{"formula": "ordered BaZr0.5Ti0.5O3", "sg": "Amm2, no. 38", "case": "+2% (001) biaxial strain", "xc": "PBEsol", "direction-averaged hole mass mh (harmonic mean) [m_e]": 1.253, "E_strained − E_unstrained [meV per atom]": 9.988, "direction-averaged in-plane stress σip (positive for tension) [GPa]": 5.790}
{"formula": "Al2 Lu1 O6 Y1", "sg": "P4/mmm, no. 123", "case": "at a pressure of 4.5 GPa", "xc": "SevenNet-0 (machine-learned potential)", "cell volume per atom [Å³ per atom]": 9.9}
{"formula": "Au1 Mn2 Ni1 Sb2", "sg": "R3m, no. 160", "case": "-1% (0001) biaxial strain", "xc": "PET-OMat-S (machine-learned potential)", "cell volume per atom [Å³ per atom]": 19.5}
{"formula": "Al1 Fe2 V1", "sg": "Fm-3m, no. 225", "xc": "PBEsol", "cell volume per atom [Å³ per atom]": 11.2}
{"formula": "Al1 Bi1 In1 P1", "sg": "Pmm2, no. 25", "xc": "revPBE+D3(BJ)", "lowest zone-centre optic mode frequency (negative when imaginary) [cm^-1]": 15.74}
{"formula": "rhombohedral Sb", "sg": "R-3m", "case": "+1.5% biaxial strain in the (0001) plane", "xc": "PW91", "remark": "doubtful", "near-Fermi-level density of states (DOS, window half-width ≈ 0.2 eV) [states/eV per atom]": 0.080}
{"formula": "Mo7 Ta1", "sg": "C2/m, no. 12", "xc": "LDA", "near-Fermi-level density of states (DOS, window half-width ≈ 0.2 eV) [states/eV per atom]": 0.554}
{"formula": "O1 Rb1 Se1 Ti1", "sg": "Pmm2, no. 25", "xc": "vdW-DF2", "remark": "doubtful: it includes the strain energy of another functional's geometry", "ΔEf [eV/atom]": -1.82}
{"formula": "Cu3Sn", "sg": "P63/mmc", "xc": "MACE-MPA-0 (machine-learned potential)", "lowest zone-centre optic mode frequency (negative when imaginary) [cm^-1]": 76.99}
{"formula": "Ge1 O3 Ti1", "case": "sheet", "xc": "PBEsol", "a-axis length [Å]": 4.978, "mean NN distance [Å]": 1.919, "z_max − z_min of the atomic positions [Å]": 4.063}
{"formula": "IrPtNi2Si4", "sg": "Pm", "case": "-1% uniaxial strain along [001]", "xc": "PBEsol", "near-Fermi-level density of states (DOS, window half-width ≈ 0.2 eV) [states/eV per atom]": 0.263, "E_strained − E_unstrained [meV per atom]": 0.818, "uniaxial stress σ (positive in tension) [GPa]": -1.909}
{"formula": "Cu3Al5", "sg": "Pmm2", "case": "-0.75% uniaxial strain along [001]", "xc": "PET-OMat-S (machine-learned potential)", "E_strained − E_unstrained [meV per atom]": 0.208, "uniaxial stress σ (positive in tension) [GPa]": -0.680}